{"formula": "tetragonal As2CsRh2", "sg": "I4/mmm", "case": "cell and coordinates from the r²SCAN meta-GGA", "xc": "LAK", "ρ₀λ product along a (constant mean free path approximation) [×10⁻¹⁶ Ω m²]": 19.4, "product of bulk resistivity and electron mean free path for current along c, with constant mean free path [×10⁻¹⁶ Ω m²]": 155, "product of bulk resistivity and electron mean free path ρ_0λ (constant λ, conductivity averaged over directions) [×10⁻¹⁶ Ω m²]": 27.3}
{"formula": "In-Ga-Zn oxide (amorphous, 2:1:1 metal atomic ratio)", "case": "O atom (bonded to 4 In; 2.39 Å from the defect) at an O vacancy holding two H (charge 0; as two H on metals; the missing O was bonded to 1 In, 1 Ga and 1 Zn; nearest metals Zn at 1.5 Å, Ga at 2.0 Å, In at 2.2 Å, Ga at 2.8 Å and Zn at 3.7 Å)", "xc": "HSE06 on r2SCAN geometries", "remark": "such values missed their lab check; a learned potential made the glass", "¹⁷O quadrupolar coupling constant C_Q [MHz]": 2.77}